Calculated properties

rhombohedral Rb3Ag3P2 (#166) by DFT-r2SCAN → calculated minimum direct band gap 1.71 eV